* TiBaLi₂Se₄ (space group I4̄2m): r2SCAN+rVV10 E_form -1.6 eV atom⁻¹
* W₃TaNaO₁₂ (space group R3̄c): hybrid DFT (HSE06) E_form -2.3 eV atom⁻¹